DFT results

wurtzite ZnO in P63mc, Cu on Zn's site next to a vacancy of Zn, charge -2, spin 1/2, about Cs symmetry, nucleus: Zn with 4 O at 1.94 to 1.97 Å, 3.29 Å from the atom with the most spin by DD-PBE0 on HSE06 geometries (remark: the isotropic part lacks core polarization) -> a_iso(⁶⁷Zn) -1.21 MHz, ⁶⁷Zn dipolar hyperfine coupling T (A∥ = a_iso + 2T) 0.19 MHz
IGZO (InGaZnO4) in No. 10, Ga-N pair (Ga_Zn–N_O), Ga and Zn ordered in rows, charge +1, spin 1/2, on the O site with 2 Ga and 2 Zn at a mean 2.03 Å, about Cs symmetry, nucleus: Zn with 4 O at 1.93 to 2.02 Å, 2.55 Å from the atom with the most spin by PBEsol on HSE06 geometries (remark: the isotropic part lacks core polarization) -> a_iso(⁶⁷Zn) -13.1 MHz, ⁶⁷Zn dipolar hyperfine coupling T (A∥ = a_iso + 2T) 3.28 MHz